Simulation summary

Formula, Space group, Case, Functional, Result
Al9Ag2Ca3, Immm, -, DFT-r2SCAN, mean atoms-in-molecules (AIM) charge on Ca 1.32 e; mean atoms-in-molecules (AIM) charge on Ag -1.22 e; mean atoms-in-molecules (AIM) charge on Al -0.17 e
TcSm6O12, R-3, -, DFT-r2SCAN, nearest-neighbour bond length d(Tc–O) 1.94 Å; nearest-neighbour bond length d(Sm–O) 2.25 Å
Li4Be3P3O12Br, P-43n, -, DFT-r2SCAN, Pugh's ductility index (B/G) 1.57; speed of sound (longitudinal) 7.15 km s⁻¹; transverse elastic wave velocity vt 4.20 km s⁻¹; vm 4.65 km s⁻¹; ΘD 615 K; minimum phonon thermal conductivity 1.7 W/mK
CaSnGe, P3m1, -, DFT-r2SCAN, DOS at EF with SOC 0.08 per eV per atom
KVCl3, P63/mmc, -, r2SCAN+U+rVV10 shifted to the HSE06 gap, direct absorption edge (α = 1 μm⁻¹) 4.46 eV; calculated absorption edge offset above Eg 0.11 eV; direct absorption edge (α = 10 μm⁻¹) 5.17 eV; direct absorption coefficient at 589 nm 0.00 per μm; ideal PCE at 0.5 μm absorber thickness (direct transitions only) 0.0 %
In3AuPd2Y3, P-62m, -, DFT-r2SCAN, mean atoms-in-molecules (AIM) charge on Y 1.69 e; mean atoms-in-molecules (AIM) charge on Pd -1.54 e; mean atoms-in-molecules (AIM) charge on Au -1.37 e; mean atoms-in-molecules (AIM) charge on In -0.21 e
NpMnNa2Cl8, P2/m, -, DFT-HSE06, calculated band-gap energy 2.40 eV
Y8Te3Se3S, R-3m, -, r2SCAN+rVV10, Drude plasma frequency 2.22 eV; rms band velocity at the Fermi level 3.82 ×10⁵ m/s; ρλ 42.7 ×10⁻¹⁶ Ω m²; minimum plasma energy ħω_p 1.65 eV; maximum plasma frequency 2.46 eV; figure of merit ρλ along the optimal transport axis 35.5 ×10⁻¹⁶ Ω m²
Ba5Sn2As6, Pbam, -, r2SCAN+rVV10 shifted to the HSE06 gap, long-wavelength index of refraction 3.24; clamped-ion dielectric permittivity ε(∞) 10.5; refractive index at a wavelength of 589 nm 3.53; double refraction at long wavelengths 0.066; 589 nm birefringence 0.276; direct absorption edge (α = 1 μm⁻¹) 0.80 eV
PuZnTlS3, Cmcm, -, r2SCAN+rVV10, heat of formation -1.28 eV per atom
EuCuSn2, Cmcm, 119Sn Mössbauer spectrum, DFT-r2SCAN, average Mössbauer isomer shift (IS) referenced to CaSnO3 or SnO2 1.92 mm/s
Sn2SrBa, Pmc2_1, -, DFT-r2SCAN, second-order elastic constant C44 16.9 GPa; second-order elastic constant C55 29.1 GPa; second-order elastic constant C66 21.6 GPa
PuPbRb2S4, P2/m, -, r2SCAN+rVV10, CBM effective mass 8.80 m_e
primitive tetragonal Rh4LuB4, -, -, DFT-r2SCAN, 5d-projected electron count per Lu site in the occupied bands 1.9; DOS-weighted average of E − EF over occupied Lu 5d states -3.82 eV; 4f-projected electron count per Lu site in the occupied bands 14; DOS-weighted average of E − EF over occupied Lu 4f states -5.11 eV; 4d-projected electron count per Rh site in the occupied bands 8.1; DOS-weighted average of E − EF over occupied Rh 4d states -3.66 eV
IrLaPH, P4/nmm, -, DFT-r2SCAN, intensity reflection coefficient at 450 nm 42 %; intensity reflection coefficient at 550 nm 46 %; intensity reflection coefficient at 633 nm 46 %; intensity reflection coefficient at 650 nm 46 %
Ca3Ni7Ag2, R-3m, -, DFT-r2SCAN, atomic volume 15.5 Å³/atom